Computed values

crystal  system  theory  remark  average length of the bonds to barium [Å]  length of the shortest bond to any barium atom [Å]  effective co-ordination number of barium  maximum Ba displacement from the ideal position [Å]  average length of the bonds to titanium [Å]  length of the shortest bond to any titanium atom [Å]
perovskite BaTiO₃ supercell of 8 formula units with 1 Ti replaced by Ga and another 1 by Ta  minimum-energy configuration among those examined, no residual stress, sp. gr. Cm  r²SCAN+rVV10  not checked against measurements  2.833  2.755  11.9  0.11  1.957  1.845